DFT results

polar orthorhombic Hf0.5Zr0.5O2 whose cation sites are 6.25% La and 6.25% Gd, with 3.12% of the O sites vacant to compensate (stress-free, one quasi-random Hf14Zr14La2Gd2O62 cell, single domain, axis 1 the long one and 3 along the polarization as counted from fluorite) was studied in DFT (PBEsol) (remark: not checked against measurements), where its piezoelectric stress constant e33 equals -0.90 C/m2, its piezoelectric stress constant e31 equals -0.48 C/m2, its piezoelectric stress constant e32 equals -0.97 C/m2, its piezoelectric stress constant e15 equals 0.14 C/m2 and its piezoelectric stress constant e24 equals 0.73 C/m2.